When Mg2Ni5GaB2 in P4/mbm is calculated with r2SCAN meta-GGA, the Vzz(Mg) is 0.60 ×10²¹ V/m², the asymmetry parameter of the electric field gradient at Mg is 0.34, the absolute value of the nuclear quadrupole coupling constant of magnesium is 2.90 MHz, the highest zero-field quadrupole resonance frequency of the Mg nuclei is 0.850 MHz, the Vzz(Ga) is 2.97 ×10²¹ V/m² and the asymmetry parameter of the electric field gradient at Ga is 0.00.